- Sr<sub>2</sub>Ag<sub>2</sub>ZrS<sub>5</sub> (#12): TASK hole effective mass m<sub>h</sub>* harmonically averaged over directions 0.643 m_e
- Sb<sub>2</sub>S<sub>3</sub> (#11), two-dimensional structure, 1-layer-thick film: rVV10 hole effective mass m<sub>h</sub>* harmonically averaged over directions 0.188 m_e
- Co<sub>3</sub>RhAs<sub>4</sub>P<sub>4</sub> (#1): optPBE-vdW (remark: doubtful) hole effective mass m<sub>h</sub>* harmonically averaged over directions 0.636 m_e
- AlSb (#136): HSE06 hole effective mass m<sub>h</sub>* harmonically averaged over directions 0.272 m_e [observed: AlSb (F-43m): hole mass = 0.4 m_e (mean value)]
- TiCl<sub>2</sub> (#160), two-dimensional structure, 4 monolayers: r2SCAN+rVV10 hole effective mass m<sub>h</sub>* harmonically averaged over directions 0.601 m_e
- ordered AlGaSe<sub>2</sub>Te<sub>0.5</sub>S<sub>0.5</sub> (#1): PBEsol (remark: doubtful) hole effective mass m<sub>h</sub>* harmonically averaged over directions 1.528 m_e
- Pb<sub>4</sub>Cd<sub>3</sub>TeS<sub>2</sub>Se<sub>4</sub> (#8): MS-B86bl hole effective mass m<sub>h</sub>* harmonically averaged over directions 0.263 m_e
- As<sub>2</sub>S<sub>2</sub>Se (#14): LDA (remark: doubtful) hole effective mass m<sub>h</sub>* harmonically averaged over directions 0.807 m_e
- HgMg₂SSeTe (Cm): r2SCAN hole effective mass m<sub>h</sub>* harmonically averaged over directions 0.250 m_e, energy of mixing ΔE<sub>mix</sub> (reference states: HgMg<sub>2</sub>Se<sub>2</sub>Te and HgMg<sub>2</sub>S<sub>2</sub>Te, both in space group P3m1) -1.515 meV/atom
- CaPb<sub>3</sub>O<sub>2</sub>Po<sub>2</sub> (#74): PBEsol (remark: doubtful) hole effective mass m<sub>h</sub>* harmonically averaged over directions 0.362 m_e
- ordered PbS<sub>0.25</sub>Se<sub>0.75</sub> (#11): WC (remark: doubtful) hole effective mass m<sub>h</sub>* harmonically averaged over directions 0.121 m_e
- ordered AgTa<sub>0.25</sub>Nb<sub>0.75</sub>O<sub>3</sub> (#229): MS1 hole effective mass m<sub>h</sub>* harmonically averaged over directions 1.605 m_e